Computed values

We ran DD-r2SCAN on Ag on Si's site in 3C-SiC (F-43m) (in its lowest form at each charge) (remark: not checked against measurements) and found that its isotropic principal value of the elastic dipole (positive if it expands the crystal) (charge 0) is 12.8 eV.
When a substitutional Pd impurity at the In site in ZB InP (in its lowest form at each charge) is calculated with HSE06 hybrid DFT (remark: the spin is unsure), the isotropic principal value of the elastic dipole (positive if it expands the crystal) (charge 0) is -5.2 eV.